formula	space group	system	theory	remark	¹³⁹La Fermi contact hyperfine coupling [MHz]	anisotropic HF constant b of ¹³⁹La (defined by A∥ = a + 2b) [MHz]
hexagonal La2O3	P-3m1	Mn atom occupying a La lattice site, charge 0, spin 2, about C1 symmetry, nucleus: La with 7 O at 2.35 to 2.73 Å, 3.38 Å from the atom with the most spin, mean of 2 alike	r2SCAN on HSE06 geometries	hardly checked against measurements for such a metal; the isotropic part lacks core polarization	4.29	0.54